Calculated properties

According to r2SCAN, an O atom (neighbours Ga at 1.92 Å (which has 5 O), Ga at 1.94 Å (3 O), Zn at 2.02 Å (4 O), Zn at 2.05 Å (4 O); 2.94 Å from the defect) at an O vacancy holding one H (charge +1; as H on metal; the missing O was bonded to 2 Ga and 2 Zn; nearest metals Ga at 2.2 Å, Zn at 2.4 Å, Ga at 2.4 Å, Zn at 2.6 Å and Ga at 3.5 Å) in amorphous GaZnO_x (Ga/Zn = 2/1) (remark: not checked against measurements; a learned potential made the glass; without the cell's charged background, about 0.2 eV higher per unit of positive charge; with the core hole its sign may differ) has an initial-state O 1s binding-energy shift (relative to its element's mean in the defect-free film) of 0.09 eV and an initial-state O 1s binding-energy shift (relative to the same atom without the defect) of 1.20 eV.
At the r2SCAN level, an O atom (bonded to 2 In, 1 Ga and 1 Zn; 2.73 Å from the defect) at an O vacancy (charge +2; the missing O was bonded to 3 In; nearest metals In at 2.4 Å, In at 2.5 Å, In at 3.0 Å, Zn at 3.1 Å and In at 3.2 Å) in amorphous In-Ga-Zn-O (In:Ga:Zn = 3:1:1) (remark: not checked against measurements; a learned potential made the glass; without the cell's charged background, about 0.2 eV higher per unit of positive charge; with the core hole its sign may differ) shows an initial-state O 1s binding-energy shift (relative to its element's mean in the defect-free film) of -0.02 eV and an initial-state O 1s binding-energy shift (relative to the same atom without the defect) of 0.06 eV.
At the r2SCAN level, an O atom (bonded to 2 Ga and 1 Zn; 3.01 Å from the defect) at an O vacancy (charge +2; the missing O was bonded to 2 In and 2 Zn; nearest metals In at 2.3 Å, In at 2.6 Å, Zn at 2.7 Å, Zn at 3.0 Å and Zn at 3.1 Å) in amorphous In-Ga-Zn oxide (In:Ga:Zn = 2:1:3) (remark: not checked against measurements; a learned potential made the glass; without the cell's charged background, about 0.2 eV higher per unit of positive charge; with the core hole its sign may differ) shows an initial-state O 1s binding-energy shift (relative to its element's mean in the defect-free film) of 0.29 eV and an initial-state O 1s binding-energy shift (relative to the same atom without the defect) of 0.11 eV.
At the r2SCAN level, an O atom (bonded to 1 Ga and 2 Zn; 2.77 Å from the defect) at interstitial H (charge +1; as a hydroxyl; nearest metals Zn at 2.3 Å, Zn at 2.4 Å, Ga at 2.5 Å, Zn at 2.6 Å and Ga at 2.7 Å) in amorphous In-Ga-Zn-O (In:Ga:Zn = 1:3:6) (remark: not checked against measurements; a learned potential made the glass; without the cell's charged background, about 0.2 eV higher per unit of positive charge; with the core hole its sign may differ) shows an initial-state O 1s binding-energy shift (relative to its element's mean in the defect-free film) of -0.22 eV and an initial-state O 1s binding-energy shift (relative to the same atom without the defect) of -0.12 eV.
At the r2SCAN level, an O atom (bonded to 2 In and 1 Ga; to 2 In and 2 Ga without the defect; 2.57 Å from the defect) at interstitial H (charge -1; as a hydroxyl; nearest metals Ga at 2.4 Å, In at 2.7 Å, Ga at 2.8 Å, Ga at 3.0 Å and Ga at 3.0 Å) in amorphous In-Ga-Zn oxide (In:Ga:Zn = 3:2:1) (remark: not checked against measurements; a learned potential made the glass; metals trap two of the electrons, and in HSE06 such forms are almost never as stable as charge +1; without the cell's charged background, about 0.2 eV higher per unit of positive charge; with the core hole its sign may differ) shows an initial-state O 1s binding-energy shift (relative to its element's mean in the defect-free film) of -0.73 eV and an initial-state O 1s binding-energy shift (relative to the same atom without the defect) of -0.54 eV.
At the r2SCAN level, an O atom (bonded to 4 In; 3.77 Å from the defect) at interstitial H (charge -1; as H on metal; nearest metals In at 1.7 Å, In at 2.5 Å, In at 3.1 Å, In at 3.3 Å and In at 3.4 Å) in amorphous InZnO_x (In/Zn = 5/1) (remark: not checked against measurements; a learned potential made the glass; usually not the lowest form at this charge; includes a lasting rearrangement of the glass; without the cell's charged background, about 0.2 eV higher per unit of positive charge; with the core hole its sign may differ) shows an initial-state O 1s binding-energy shift (relative to its element's mean in the defect-free film) of -0.11 eV and an initial-state O 1s binding-energy shift (relative to the same atom without the defect) of -0.05 eV.
At the r2SCAN level, an O atom (neighbours Ga at 1.88 Å (which has 4 O), Ga at 1.89 Å (4 O), Ga at 1.98 Å (4 O); 2.21 Å from the defect) at an O vacancy (charge +2; the missing O was bonded to 1 In and 2 Ga; nearest metals Ga at 2.1 Å, Ga at 2.4 Å, In at 2.5 Å, Ga at 3.6 Å and Ga at 3.6 Å) in amorphous InGaO_x (In/Ga = 1/5) (remark: not checked against measurements; a learned potential made the glass; includes a lasting rearrangement of the glass; without the cell's charged background, about 0.2 eV higher per unit of positive charge; with the core hole its sign may differ) shows an initial-state O 1s binding-energy shift (relative to its element's mean in the defect-free film) of 1.09 eV and an initial-state O 1s binding-energy shift (relative to the same atom without the defect) of 2.12 eV.
At the r2SCAN level, an O atom (bonded to 2 In and 1 Ga; 3.16 Å from the defect) at an O vacancy (charge +2; the missing O was bonded to 4 In; nearest metals In at 2.1 Å, In at 2.2 Å, In at 2.2 Å, In at 2.2 Å and Ga at 3.4 Å) in amorphous InGaO_x (In/Ga = 1/1) (remark: not checked against measurements; a learned potential made the glass; without the cell's charged background, about 0.2 eV higher per unit of positive charge; with the core hole its sign may differ) shows an initial-state O 1s binding-energy shift (relative to its element's mean in the defect-free film) of 0.09 eV and an initial-state O 1s binding-energy shift (relative to the same atom without the defect) of 0.21 eV.
According to r2SCAN, an O atom (bonded to 3 In and 1 Zn; 2.41 Å from the defect) at an O vacancy with one H 2.3 Å away (charge -1; as H on metal; the missing O was bonded to 3 In; the metals nearest to the vacant site are In at 1.5 Å, In at 1.9 Å, In at 2.3 Å, In at 3.1 Å and In at 3.5 Å) in amorphous In-Ga-Zn-O (In:Ga:Zn = 10:1:1) (remark: not checked against measurements; a learned potential made the glass; it may ionize in a larger cell; metals trap two of the electrons, and in HSE06 such forms are almost never as stable as charge +1; without the cell's charged background, about 0.2 eV higher per unit of positive charge; with the core hole its sign may differ) has an initial-state O 1s binding-energy shift (relative to its element's mean in the defect-free film) of 0.14 eV and an initial-state O 1s binding-energy shift (relative to the same atom without the defect) of 0.08 eV.
According to r2SCAN, an O atom (bonded to 1 Ga and 3 Zn; 2.89 Å from the defect) at interstitial H (charge +1; as a hydroxyl; nearest metals Zn at 2.3 Å, Zn at 2.4 Å, Ga at 2.5 Å, Zn at 2.5 Å and Zn at 2.5 Å) in amorphous GaZnO_x (Ga/Zn = 1/2) (remark: not checked against measurements; a learned potential made the glass; without the cell's charged background, about 0.2 eV higher per unit of positive charge; with the core hole its sign may differ) has an initial-state O 1s binding-energy shift (relative to its element's mean in the defect-free film) of 0.98 eV and an initial-state O 1s binding-energy shift (relative to the same atom without the defect) of 0.21 eV.
According to r2SCAN, an O atom (bonded to 3 In and 1 Zn; 2.78 Å from the defect) at an O vacancy (charge +2; the missing O was bonded to 2 In, 1 Ga and 1 Zn; nearest metals In at 2.3 Å, In at 2.6 Å, Zn at 2.7 Å, Ga at 2.7 Å and In at 3.4 Å) in amorphous In-Ga-Zn oxide (In:Ga:Zn = 2:3:1) (remark: not checked against measurements; a learned potential made the glass; without the cell's charged background, about 0.2 eV higher per unit of positive charge; with the core hole its sign may differ) has an initial-state O 1s binding-energy shift (relative to its element's mean in the defect-free film) of 0.28 eV and an initial-state O 1s binding-energy shift (relative to the same atom without the defect) of 0.18 eV.
According to r2SCAN, an O atom (bonded to 2 In and 2 Zn; 3.08 Å from the defect) at interstitial H (charge +1; as a hydroxyl; nearest metals Zn at 2.3 Å, Zn at 2.5 Å, Zn at 2.5 Å, In at 2.6 Å and Zn at 2.7 Å) in amorphous InZnO_x (In/Zn = 1/2) (remark: not checked against measurements; a learned potential made the glass; without the cell's charged background, about 0.2 eV higher per unit of positive charge; with the core hole its sign may differ) has an initial-state O 1s binding-energy shift (relative to its element's mean in the defect-free film) of -0.60 eV and an initial-state O 1s binding-energy shift (relative to the same atom without the defect) of 0.00 eV.
At the r2SCAN level, an O atom (bonded to 3 In and 1 Ga; to 2 In and 2 Ga without the defect; 3.59 Å from the defect) at an O vacancy holding one H (charge +1; as H on metal; the missing O was bonded to 2 In and 2 Ga; nearest metals Ga at 1.9 Å, In at 2.3 Å, Ga at 2.4 Å, In at 2.5 Å and Ga at 3.4 Å) in amorphous InGaO_x (In/Ga = 3/1) (remark: not checked against measurements; a learned potential made the glass; the structure isn't a minimum in HSE06; includes a lasting rearrangement of the glass; without the cell's charged background, about 0.2 eV higher per unit of positive charge; with the core hole its sign may differ) shows an initial-state O 1s binding-energy shift (relative to its element's mean in the defect-free film) of -0.03 eV and an initial-state O 1s binding-energy shift (relative to the same atom without the defect) of -0.28 eV.
At the r2SCAN level, an O atom (bonded to 3 In and 1 Zn; 2.51 Å from the defect) at an O vacancy holding two H (charge 0; as two H on metals; the missing O was bonded to 3 In and 1 Zn; nearest metals In at 2.0 Å, Zn at 2.1 Å, In at 2.2 Å, In at 2.3 Å and Zn at 3.6 Å) in amorphous In-Ga-Zn-O (In:Ga:Zn = 2:1:2) (remark: not checked against measurements; a learned potential made the glass; with the core hole its sign may differ) shows an initial-state O 1s binding-energy shift (relative to its element's mean in the defect-free film) of 0.15 eV and an initial-state O 1s binding-energy shift (relative to the same atom without the defect) of -0.28 eV.
According to r2SCAN, an O atom (bonded to 1 In and 2 Ga; 1.80 Å from the defect) at interstitial H (charge +1; as a hydroxyl; nearest metals Ga at 2.6 Å, Ga at 2.6 Å, Ga at 2.7 Å, Ga at 3.1 Å and In at 3.3 Å) in amorphous InGaO_x (In/Ga = 1/2) (remark: not checked against measurements; a learned potential made the glass; includes a lasting rearrangement of the glass; without the cell's charged background, about 0.2 eV higher per unit of positive charge; with the core hole its sign may differ) has an initial-state O 1s binding-energy shift (relative to its element's mean in the defect-free film) of 0.23 eV and an initial-state O 1s binding-energy shift (relative to the same atom without the defect) of 0.53 eV.
At the r2SCAN level, an O atom (bonded to 2 In and 1 Zn; 3.79 Å from the defect) at an O vacancy holding two H (charge 0; as two H on metals; the missing O was bonded to 2 In, 1 Ga and 1 Zn; nearest metals In at 2.0 Å, Ga at 2.3 Å, Zn at 2.6 Å, In at 2.6 Å and Zn at 3.5 Å) in low-density a-InGaZnO<sub>4</sub> (ρ = 4.75 g/cm³) (remark: not checked against measurements; a learned potential made the glass; includes a lasting rearrangement of the glass; with the core hole its sign may differ) shows an initial-state O 1s binding-energy shift (relative to its element's mean in the defect-free film) of 0.25 eV and an initial-state O 1s binding-energy shift (relative to the same atom without the defect) of 0.39 eV.